Calculated properties

[r2SCAN meta-GGA] triclinic Mg2Pt3Pd8 in P-1, (010) slab, thickness t = 17.7 Å: mean NN distance = 2.719 angstrom, z_max − z_min of the slab's atomic positions = 17.03 angstrom, minimum distance between any two atoms = 2.654 angstrom
[SOGGA] tetragonal Nb4Mo3Cr in P4/mmm, (110) slab, thickness t = 6.7 Å: calculated band gap E_g = 0.00 eV
[DFT (PBEsol)] orthorhombic CdSiSbAs in I2_12_12_1: Hill-averaged shear modulus G_H = 26.62 GPa, Hill-averaged Young's modulus = 69.22 GPa, ω_max(Γ) of the simulation cell = 355.1 cm⁻¹, energy relative to the composition-weighted average of CdSiAs2 and CdSiSb2 in their I-42d forms = 23.89 meV per atom, Poisson's ratio from the Hill-averaged bulk and shear moduli = 0.300, speed of sound (longitudinal, polycrystalline) = 4.219 km/s
[DFT (PBEsol)] tetragonal PtS in P4_2/m, substitutional Ga on the Pt site (Ga_{Pt}) (site 3 of 3), site fraction 1/16: calculated ε(lowest unoccupied) − ε(highest occupied) = 0.000 eV
[r2SCAN+D3(BJ)] AcFBrI in R3m, sheet, 2 layers: hole effective mass (harmonic mean over directions) = 0.746 m_e
[r2SCAN meta-GGA] orthorhombic LaIrIn2 in Cmcm, (001) slab, thickness t = 12.2 Å: γ_surf = 1.12 J m⁻²
[r2SCAN meta-GGA] orthorhombic AuCu2Zn in Pmm2, (110) slab, thickness t = 10.8 Å: electron work function = 4.87 eV
[PET-OMAD-S (machine-learned potential)] trigonal Pt3CuAl6 in P3m1: cell volume per atom = 15.6 Å^3/atom
[HSE12] monoclinic ordered In0.8Al0.2As0.6Sb0.4 in Cm, (010) slab, thickness t = 8.7 Å: calculated band gap E_g = 1.74 eV
[optB88-vdW] orthorhombic YSc2InN4 in Pmmm, substitutional Ge on the In site (Ge_{In}), site fraction 1/4: ΔE_sub = 0.92 eV
[WC] orthorhombic Zr3Rh2PdAl2In in Amm2: calculated band gap E_g = 0.00 eV
[SG4] tetragonal BaMgPtGe2 in I-4m2, (100) slab, thickness t = 8.8 Å (remark: doubtful: it includes the strain energy of another functional's geometry): γ_surf = 0.89 J m⁻²
[r2SCAN+rVV10] rhombohedral HfS2 in R-3m, free-standing 2D crystal, 1-layer-thick film: energy of cleavage = 0.27 J m⁻²
[DFT (PBEsol)] orthorhombic Ir6Zn3Al2Ga in Cmmm: cell volume per atom = 13.4 Å^3/atom
[r2SCAN meta-GGA] TiVCl6 in C2/m, Cd substituting for V, 1 in 4: calculated largest E_g near the Fermi energy = 0.536 eV, calculated ε(lowest unoccupied) − ε(highest occupied) = 0.536 eV
[HISS+SOC] rhombohedral ordered Ga0.8Al0.2P0.6As0.4 in R3m, (11-20) slab, thickness t = 7.8 Å: calculated lowest direct bandgap = 2.495 eV
[HSE12s] Li4OBr2 in I4/mmm, (100) surface, 7.8 Å film: calculated band gap E_g = 5.44 eV
[r2SCAN+D3(BJ)-ATM] hexagonal Zr3V2Ge3 in P6_3/mcm, neutral vanadium-site vacancy (v_{V}), 32-atom supercell: N(E) within ~0.4 eV of E_F = 0.578 states/eV per atom
[r2SCAN meta-GGA] CoNi3 in Imm2, (100) surface, 3.7 Å film (remark: doubtful): N(E) within ~0.2 eV of E_F = 0.913 states/eV per atom, spin polarisation near the Fermi level = -68.19 %
[r2SCAN meta-GGA] tetragonal Nb2Si in I4/mcm, (100) slab, thickness t = 9.2 Å: γ_surf = 3.05 J m⁻²
[DFT-LDA] Cs2LiBi in Cmcm, Sn substituting for Bi, 1 in 8: net spin magnetization integrated over the cell = 1 Bohr magnetons, maximum local spin moment = 0.556 Bohr magnetons
[HSE03] triclinic HfCu8In3 in P1, neutral In-site vacancy (V_{In}) (next to 12 Cu, 3 Hf and 1 In), 36-atom supercell: N(E) within ~0.4 eV of E_F = 0.229 states/eV per atom
[r2SCAN+SOC] orthorhombic MoPd2Ge3 in Pmc2_1, neutral antisite Mo on the Ge sublattice (Mo_{Ge}) (next to 2 Ge, 1 Mo and 5 Pd), 24-atom supercell: N(E) within ~0.4 eV of E_F = 0.353 states/eV per atom
[vdW-DF2] trigonal Li2PdBr6 in P-31m, free-standing 2D crystal, layer count 2: electron affinity χ = 6.48 eV